Pb2Zr3O8 (space group C2/m) / DFT-PBEsol / static dielectric constant 24